DFT results

r²SCAN+rVV10 predicts that Cl on Bi's site in free-standing monolayer BiOCl (remark: such values missed their lab check) has a transition level above valence band (+2/0) of 0.19 eV, a transition level below conduction band (+2/0) of 3.00 eV and a transition level relative to the vacuum level (+2/0) of -7.52 eV.
DD-RSH-CAM + a hydrogenic model with r²SCAN's band mass predicts that a K dopant on a Ge site in rhombohedral GeTe (remark: spin-orbit coupling matters here, and is left out; this method missed its lab check) has a transition level above valence band (0/-1) of 0.00 eV and a transition level below conduction band (0/-1) of 0.55 eV.
DD-RSH-CAM gives an Y dopant on an In site in ordered In$_{0.125}$Al$_{0.875}$N (Cm) (an ordered alloy) a transition level above valence band (+1/0) of 0.84 eV and a transition level below conduction band (+1/0) of 4.38 eV.
DFT-r2SCAN predicts that a Ga monovacancy in zinc-blende AsGa (F$\bar{4}$3m) (net spin 1 μB at charge -2 and 0 μB at charge -3) (remark: this method missed its lab check) has a transition level above valence band (-2/-3) of 0.57 eV and a transition level below conduction band (-2/-3) of 0.39 eV.